Calculated properties

We ran r²SCAN ΔSCF on a hydroxyl's O at an O vacancy holding two H (charge +2) in amorphous In-Ga-Zn oxide (In:Ga:Zn = 1:3:2) (remark: a learned potential made the glass; without the cell's charged background, about 0.2 eV higher per unit of positive charge; some sites include a lasting rearrangement of the glass) and found that its core-level O 1s binding-energy shift (relative to its element's mean in the defect-free film, mean over 8 sites) is 1.54 eV, its core-level O 1s binding-energy shift (relative to its element's mean in the defect-free film, lowest of 8 sites) is 0.75 eV and its core-level O 1s binding-energy shift (relative to its element's mean in the defect-free film, highest of 8 sites) is 2.32 eV. When SiH3SiH2SiH2 adsorbed on a silicon-terminated NiSi2(111) slab precovered with 8.7 chlorine atoms per nm² (1.15 nm² cell) is calculated with rev-vdW-DF2 (remark: the surface itself rearranges; the layer rearranges into a higher form than its reference, and a lower one may exist), the net Bader charge on the adsorbate is 0.27 e, the work function change on adsorption is -0.32 eV and the highest harmonic wavenumber of the adsorbate is 2190 cm-1. When gaseous Ta(HCOO)(CO)4 is calculated with ωB97X-D3(BJ), the dipole moment is 3.16 D. We ran r²SCAN+rVV10 on the band of the O-H stretch of hydrogen-bonded OH bonded to two Zn (one mode per cell) at the reacting site before the step O-H* + O-AlMe2* → (O)2AlMe* + CH4 (earlier: AlMe3 monomer binds at O-H and loses Me as CH4) on a-InGaZnO4 surface at a coverage of 6.9 OH/nm² (1.2 nm² cell) (remark: such values missed their lab check in r2SCAN+rVV10; one small patch, and a learned potential made the glass; noisy force constants) and found that its harmonic wavenumber is 3581 cm-1 and its harmonic wavenumber with D in place of H is 2607 cm-1.